First-principles data

| formula | space group | method | result |
|---|---|---|---|
| BaHoCuTe₃ | #63 | r2SCAN+rVV10 shifted to the HSE06 gap | refractive index at 589 nm (along a) 3.28; refractive index at 589 nm (along b) 3.19; refractive index at 589 nm (along c) 3.28 |
| Y₂TiPd₉ | #123 | r2SCAN meta-GGA | absorption of a small sphere in water (400 to 700 nm) 9.3 μm²/μm³; absorption of a small sphere in water (700 to 1350 nm) 2.8 μm²/μm³ |
| Ba₄Pd₂Ag₅ | #10 | r2SCAN meta-GGA | colour CIELAB (L*) 73; colour CIELAB (a*) 0.00; colour CIELAB (b*) 2; colour CIELAB (C*) 2 |
| Ca₂Rh₄Sn₃Sb | #115 | r2SCAN meta-GGA | interband ε2 (3 eV) 8.0; interband ε2 (5 eV) 6.3 |